Task: estimate the r²SCAN result for the (112̄0) surface plane of Na₄CdAs₂ (No. 166) (10.2 Å thick film).
Answer: IP 3.72 eV

Q: What does sX-LDA give for a sheet of Sn₃Ge₂S₂Se₈ (No. 8) (2-layer) (remark: doubtful)?
A: The IP is 6.49 eV.

Q: What does r²SCAN give for the (001) surface of CsKO (C2/m) (6.8 Å film)?
A: The IP is 1.90 eV.

Q: What does GGA-PBEsol give for the (001) surface plane of monoclinic yttrium(III) oxide (No. 12) (14.0 Å thick film)?
A: The IP is 2.52 eV.

Q: What does HISS give for the (010) surface plane of Zr₂TiGeO₈ (No. 44) (9.9 Å thick film)?
A: The IP is 8.87 eV.

Q: What does r2SCAN+D3(BJ)-ATM give for the (112̄0) surface plane of NaBC (No. 194) (7.0 Å thick film)?
A: The IP is 3.12 eV.

Task: estimate the HSE result for the (11-20) surface of Ga5N2PAs2 (R3m) (7.3 Å film).
Answer: IP 5.55 eV

Task: estimate the HSE result for the (010) surface plane of Pb₅CdSe₆ (No. 12) (19.1 Å thick film).
Answer: IP 4.88 eV

Q: What does HSE give for the (112̄0) surface plane of ZnIn₄P₄S (No. 160) (8.2 Å thick film)?
A: The IP is 5.71 eV.

Q: What does r2SCAN+rVV10 give for the (010) surface plane of MgPb₃S₃Se (No. 8) (8.2 Å thick film)?
A: The IP is 4.93 eV.

Q: What does HSE give for the (100) surface plane of SrGaAlSe₄ (No. 125) (3.8 Å thick film)?
A: The IP is 6.35 eV.

Q: What does BLYP give for the (111) surface plane of Tl₂ReCl₆ (No. 225) (5.6 Å thick film) (remark: not the ground state)?
A: The IP is 5.25 eV.